Computed values

HI on the Ru(0001) surface at a 2,4-dimethylpentadienyl precoverage of 1.3 nm⁻², 1.59 nm² cell, dmpd: 2,4-dimethylpentadienyl by rev-vdW-DF2 (remark: an adsorbed state may be short-lived) → minimum bond length from adsorbed-species iodine to surface ruthenium 2.71 Å, intra-adsorbate I–H bond length 1.75 Å